First-principles data

- NO* dissociation to N* + O* on Al-terminated ZrAl3(110) (D0₂₃ structure): r²SCAN+rVV10//rev-vdW-DF2 (remark: not checked against measurements) ΔrE for separately adsorbed species -3.69 eV
- elementary step H2* + F* ⟶ HF* + H* on F-precovered Ir(211) at 14.6 F per nm², cell cross-section 1.09 nm^2: harmonic transition-state theory on optB88-vdW//rev-vdW-DF2 (remark: the same calculation in rev-vdW-DF2 missed its lab check on clean surfaces' barriers; the layer rearranges into a higher form than its reference, and a lower one may exist; the layer has a lower arrangement that the search missed; a lower minimum lies just before the saddle) log₁₀(k1/s⁻¹), forward step, per site with θ = 1 for each adsorbed reactant, T = 200 °C 8.7, log₁₀(k1/s⁻¹), forward step, per site with θ = 1 for each adsorbed reactant, T = 300 °C 8.7, log₁₀(k1/s⁻¹), forward step, per site with θ = 1 for each adsorbed reactant, T = 400 °C 8.8
- hydroxylated α-Al2O3(0001) slab carrying 15.3 bridging OH groups per square nanometer of surface, C atom (bonded to H and 3 C; one of 3 alike) of intact adsorbed Al(iBu)3, adsorption density 0.73 nm⁻²: HSE06 ΔSCF on r²SCAN+rVV10 geometries (remark: its lab check passed, but had no case like this) C 1s binding energy (referenced to the vacuum level of the adsorbate-free surface, calibrated to one measured line) 288.71 eV
- rutile (TiO2), vacancy-Ga pair (V_O–Ga_Ti), charge +2, spin 1/2, about C1 symmetry, nucleus: Ti with 6 O at 1.80 to 2.18 Å, 2.18 Å from the atom with the most spin: PBEsol on HSE06 geometries isotropic hyperfine parameter a for ⁴⁷Ti 1.82 MHz, dipolar hyperfine constant T for ⁴⁷Ti (A∥ = a_iso + 2T) 0.12 MHz, ⁴⁷Ti quadrupolar coupling constant -17.4 MHz, spin-up minus spin-down electron count in the atom's Voronoi cell -0.012 electrons